Simulation summary

GaCr₃N (No. 166) by HISS => density of states within about 0.4 eV of the Fermi level 0.521 states/eV per atom
Ga₈Te₂Se₃S₃ (No. 1) by rev-vdW-DF2 => calculated widest gap near the Fermi level 0.271 eV, calculated gap between filled and empty levels 0.271 eV
Mn₂La₂O₃Se₂ (No. 139), (100) face, 8.1 Å film by HSE06 (remark: not the ground state) => density of states within about 0.2 eV of the Fermi level 0.071 states/eV per atom, spin polarisation near the Fermi level 97.79 %, largest spin moment on one atom 4.173 μB
ZnIr₂Hf (No. 225), (110) face, 11.0 Å film by PBEsol (remark: doubtful) => density of states within about 0.2 eV of the Fermi level 0.483 states/eV per atom
ordered ZrIn₀.₅Al₀.₅ (No. 47), (110) face, 7.5 Å film by SG4 => density of states within about 0.2 eV of the Fermi level 0.999 states/eV per atom
InNb₆S₈ (No. 143), neutral interstitial sulfur (Sᵢ), 30-atom cell by r2SCAN+SOC (remark: doubtful: the average over energy may be far from the value at the Fermi level itself, and can even change the other way) => density of states within about 0.4 eV of the Fermi level 0.222 states/eV per atom
CoNi2Al2 (R-3m), (10-11) surface, 9.1 Å film by HSE06 (remark: doubtful) => work function 4.14 eV
Ti3Ru2Pt (P4/mmm) by r2SCAN => formation energy -0.83 eV/atom
Al₃Ag₂ (No. 166), (101̄1) face, 10.2 Å film by r2SCAN => density of states within about 0.2 eV of the Fermi level 0.276 states/eV per atom
Rh₄La₂Ge₃Si (No. 115), neutral germanium-on-rhodium antisite (Ge(Rh)) (site 1 of 3), 40-atom cell by r2SCAN => density of states within about 0.4 eV of the Fermi level 0.585 states/eV per atom
NiCo₂Y₃ (No. 123) by PBEsol => volume 18.1 Å³/atom
LaAlPbGe (P3m1) by PBEsol => density of states within about 0.4 eV of the Fermi level 0.483 states/eV per atom, highest zone-centre vibration of the computed cell 281.2 cm⁻¹, energy of mixing from LaAlGe2 and LaAlPb2 in the P-3m1 structure 55.77 meV/atom
Ir₃Mo₂B₅ (No. 44), neutral iridium vacancy (V(Ir)) (4-fold site), 50-atom cell by r2SCAN+SOC => density of states within about 0.4 eV of the Fermi level 0.345 states/eV per atom
GaNiPdMn (No. 119) by LDA (remark: doubtful: it includes the strain energy of another functional's geometry) => formation energy -0.22 eV/atom
TaAu (P4/mmm), (101) surface, 11.8 Å film by rMS-RPBEl => work function 4.53 eV
MoV₈Hf₃ (No. 8), neutral hafnium vacancy (Vac(Hf)) (next to 3 Hf, 1 Mo and 12 V), 36-atom cell, from the pure elements by optB88-vdW (remark: doubtful: it includes the strain energy of another functional's geometry) => formation energy 4.16 eV